Simulation summary

crystal  symmetry  case  functional  result
Th4As3S  P2/c  -  r²SCAN  energy of formation -1.71 eV per atom
Zn5Au  #189  -  r²SCAN  density 9.99 g/cm³; energy above competing phases 1 meV/atom; cohesive energy 1.92 eV/atom; states at Fermi level 0.15 per eV per atom
beta-WB  -  (110) face, slab: large  RPBE  adsorption energy of C by RPBE 1.23 eV; adsorption energy of O by RPBE -1.54 eV; adsorption energy of C less that of O by RPBE 2.77 eV
β-Mo3Gd2O12  #113  H in an interstitial position (H_i)  r²SCAN  binding energy of one added H atom -0.77 eV; volume that one added H atom takes up -10.5 Å³; change of the cell's net moment with one H atom added 1 μB